[band alignment (HSE06, as a correction to r2SCAN+rVV10)] MgSnO2(OH)2 (P21/c), (001) surface, against: CdTe: barrier for electrons from CdTe by HSE06 at the most stable face = 1.27 eV, barrier for holes from CdTe by HSE06 at the most stable face = 1.84 eV, limiting barrier from CdTe by HSE06 = 1.27 eV
[band alignment (HSE06, as a correction to r2SCAN+rVV10)] Mg₄MnO₅ (I4/m, #87), (310) surface plane, against: CdTe: barrier for electrons from CdTe by HSE06 at the most stable face = 4.19 eV, barrier for holes from CdTe by HSE06 at the most stable face = -1.66 eV, limiting barrier from CdTe by HSE06 = -1.66 eV
[band alignment (HSE06, as a correction to r2SCAN+rVV10)] Mg(OH)F (P-3m1, #164), (0001) surface plane, against: CdTe: barrier for electrons from CdTe by HSE06 at the most stable face = 1.64 eV, barrier for holes from CdTe by HSE06 at the most stable face = 3.93 eV, limiting barrier from CdTe by HSE06 = 1.64 eV
[band alignment (HSE06, as a correction to r2SCAN+rVV10)] Ca₃Mn₂(CN₂)₅ (C2/m, #12), (51-1) surface plane, against: CdTe: barrier for electrons from CdTe by HSE06 at the most stable face = 3.43 eV, barrier for holes from CdTe by HSE06 at the most stable face = -0.87 eV, limiting barrier from CdTe by HSE06 = -0.87 eV
[band alignment (HSE06, as a correction to r2SCAN+rVV10)] wurtzite AlAs, (10-10) surface plane, against: CdTe: barrier for electrons from CdTe by HSE06 at the most stable face = 0.83 eV, barrier for holes from CdTe by HSE06 at the most stable face = -0.01 eV, limiting barrier from CdTe by HSE06 = -0.01 eV